When CrO6Os [P4/mbm] (+1% (001) biaxial strain, out-of-plane dimension fixed) is calculated with r2SCAN, the mean distance to the nearest neighbour is 1.833 Å, the shortest distance from O to its first shell of neighbours is 1.817 Å and the longest distance from O to its first shell of neighbours is 1.871 Å. We ran PBEsol on a freestanding sheet of CdSnTe2 (fixed SnGeTe2 cell) and found that its mean distance to the nearest neighbour is 2.893 Å, its height between the outermost atoms is 3.337 Å and its mean distance from the Cd site to its 3 nearest neighbours is 3.036 Å. We ran PBE on ScIn3N4 [Pm-3m] (+2.4% uniaxial strain along [111], other dimensions held) and found that its mean distance to the nearest neighbour is 2.353 Å, its shortest distance from In to its first shell of neighbours is 2.353 Å and its longest distance from In to its first shell of neighbours is 2.353 Å. When ordered In0.5Al0.5As0.5Sb0.5 [Pmm2] (+1% (001) biaxial strain, out-of-plane dimension fixed) is calculated with PBE, the mean distance to the nearest neighbour is 2.631 Å, the shortest distance from Al to its first shell of neighbours is 2.564 Å and the longest distance from Al to its first shell of neighbours is 2.691 Å. When AlCr4CuS8 [F-43m] (+1.5% (001) biaxial strain, out-of-plane dimension fixed) is calculated with PBE, the mean distance to the nearest neighbour is 2.345 Å, the shortest distance from S to its first shell of neighbours is 2.320 Å and the longest distance from S to its first shell of neighbours is 2.484 Å. When AlGaO3 [R3c] (+3.6% (0001) biaxial strain, out-of-plane dimension fixed) is calculated with LDA, the mean distance to the nearest neighbour is 1.924 Å, the shortest distance from Ga to its first shell of neighbours is 1.951 Å and the longest distance from Ga to its first shell of neighbours is 2.115 Å. When K [Im-3m] is calculated with PBE (remark: doubtful), the mean distance to the nearest neighbour is 4.572 Å, the lattice constant a is 5.280 Å and the mean distance from the K site to its 8 nearest neighbours is 4.572 Å. Experiment gives it a = 5.33 Å (bcc). When a freestanding sheet of HfSTe is calculated with PBE, the mean distance to the nearest neighbour is 2.679 Å, the height between the outermost atoms is 3.388 Å, the lattice constant a is 3.711 Å and the mean distance from the Hf site to its 3 nearest neighbours is 2.554 Å. When MoO9W2 [Cmmm] (applied [100]–[010] shear of +2.25%) is calculated with PBE, the mean distance to the nearest neighbour is 1.905 Å, the shortest distance from W to its first shell of neighbours is 1.897 Å and the longest distance from W to its first shell of neighbours is 1.940 Å. When gray As [R-3m] (+2.4% strain along the [1-100] axis, no transverse cell relaxation) is calculated with PBE+D3(BJ), the mean distance to the nearest neighbour is 2.546 Å, the shortest distance from As to its first shell of neighbours is 2.546 Å and the longest distance from As to its first shell of neighbours is 2.572 Å. When GeSiW [I4mm] (applied [100]–[001] shear of +3.38%) is calculated with PBEsol, the mean distance to the nearest neighbour is 2.611 Å, the shortest distance from W to its first shell of neighbours is 2.603 Å and the longest distance from W to its first shell of neighbours is 2.728 Å. We ran PBEsol on AuPb4 [Ccce] (applied [100]–[001] shear of +5.4%) and found that its mean distance to the nearest neighbour is 2.927 Å, its shortest distance from Au to its first shell of neighbours is 2.905 Å and its longest distance from Au to its first shell of neighbours is 3.040 Å. We ran PBEsol on Al2CTe [R3m] (applied [1-100]–[0001] shear of +4.5%) and found that its mean distance to the nearest neighbour is 2.141 Å, its shortest distance from Al to its first shell of neighbours is 1.934 Å and its longest distance from Al to its first shell of neighbours is 2.112 Å. When Fe2PtCo [Pmmm] (on the lattice of Fe2PtPd) is calculated with PBEsol, the mean distance to the nearest neighbour is 2.587 Å and the mean distance from the Co site to its 12 nearest neighbours is 2.636 Å. When BiO4V [P-4m2] (fixed BiTaO4 cell) is calculated with PBE, the mean distance to the nearest neighbour is 2.081 Å and the mean distance from the V site to its 4 nearest neighbours is 1.948 Å. We ran PBEsol on a freestanding sheet of S2Se2VW (fixed NbWS2Se2 cell) and found that its mean distance to the nearest neighbour is 2.405 Å, its height between the outermost atoms is 3.147 Å and its mean distance from the V site to its 6 nearest neighbours is 2.438 Å. When ordered Hf0.5Ti0.5O2 [R-3m] (fixed HfZrO4 cell) is calculated with PBE, the mean distance to the nearest neighbour is 2.181 Å and the mean distance from the Ti site to its 8 nearest neighbours is 2.183 Å. When PdSi2Ti [P4/mmm] (fixed TiNiSi2 cell) is calculated with PBEsol, the mean distance to the nearest neighbour is 2.571 Å and the mean distance from the Pd site to its 12 nearest neighbours is 2.603 Å. When ordered Mg0.5Zn0.5Se [R3m] (+1.5% strain along the [11-20] axis, no transverse cell relaxation) is calculated with PBEsol, the mean distance to the nearest neighbour is 2.480 Å, the shortest distance from Se to its first shell of neighbours is 2.446 Å and the longest distance from Se to its first shell of neighbours is 2.588 Å. When ISSb [Pnma] (applied [010]–[100] shear of +3%) is calculated with PBE+D3(BJ), the mean distance to the nearest neighbour is 2.704 Å, the shortest distance from I to its first shell of neighbours is 3.105 Å and the longest distance from I to its first shell of neighbours is 3.136 Å. When CdH6Zr [R-3m] is calculated with PBEsol (remark: doubtful), the mean distance to the nearest neighbour is 1.978 Å and the lattice constant c is 18.45 Å. We ran PBE on HgLiNa [P-6m2] (fixed NaAuHg cell) and found that its mean distance to the nearest neighbour is 2.987 Å and its mean distance from the Li site to its 3 nearest neighbours is 2.837 Å. When ordered Ge0.2Si0.8C [P3m1] (+1% (0001) biaxial strain, out-of-plane dimension fixed) is calculated with PBEsol, the mean distance to the nearest neighbour is 1.900 Å, the shortest distance from C to its first shell of neighbours is 1.889 Å and the longest distance from C to its first shell of neighbours is 1.993 Å. We ran PBEsol on As2Mg3 [P-3m1] (fixed Mg3P2 cell) and found that its mean distance to the nearest neighbour is 2.594 Å and its mean distance from the As site to its 7 nearest neighbours is 2.674 Å. When a freestanding sheet of ordered PtS0.5Te0.5 (uniaxial strain of +1% parallel to the shortest primitive vector) is calculated with PBEsol, the mean distance to the nearest neighbour is 2.451 Å, the height between the outermost atoms is 3.858 Å, the shortest distance from Te to its first shell of neighbours is 2.578 Å, the longest distance from Te to its first shell of neighbours is 2.579 Å and the transverse strain in the plane is -0.614 %. We ran PBE+D3(BJ) on Ga2TeSe [P-3m1] (+3.6% biaxial strain in the (0001) plane, other dimensions held) and found that its mean distance to the nearest neighbour is 2.548 Å, its shortest distance from Te to its first shell of neighbours is 2.680 Å and its longest distance from Te to its first shell of neighbours is 2.681 Å. We ran rev-vdW-DF2 on ClGaInSb [P3m1] (fixed InGaSbBr cell) and found that its mean distance to the nearest neighbour is 2.740 Å and its mean distance from the Cl site to its 3 nearest neighbours is 2.737 Å. When ordered Mg0.25Zn0.75O [Amm2] (+2% strain along the [100] axis, no transverse cell relaxation) is calculated with PBEsol, the mean distance to the nearest neighbour is 1.961 Å, the shortest distance from Zn to its first shell of neighbours is 1.956 Å and the longest distance from Zn to its first shell of neighbours is 2.034 Å. When Cu10LaNa [P6/mmm] (fixed NaLaPd10 cell) is calculated with PBEsol, the mean distance to the nearest neighbour is 2.716 Å and the mean distance from the Cu site to its first shell of neighbours is 2.656 Å. We ran PBE on ordered CdS0.5Se0.5 [P-4m2] (-3.6% (001) biaxial strain, out-of-plane dimension fixed) and found that its mean distance to the nearest neighbour is 2.536 Å, its shortest distance from Cd to its first shell of neighbours is 2.514 Å and its longest distance from Cd to its first shell of neighbours is 2.601 Å. We ran PBE+D3(BJ) on ordered W0.5Mo0.5NBr [P-6m2] (fixed WMoN2Cl2 cell) and found that its mean distance to the nearest neighbour is 2.333 Å and its mean distance from the Br site to its 3 nearest neighbours is 2.602 Å. We ran PBEsol on a freestanding sheet of PtS2SnTe2 and found that its mean distance to the nearest neighbour is 2.533 Å, its height between the outermost atoms is 3.087 Å, its lattice constant a is 3.785 Å, its lattice constant b is 6.519 Å and its mean distance from the Sn site to its 3 nearest neighbours is 2.587 Å.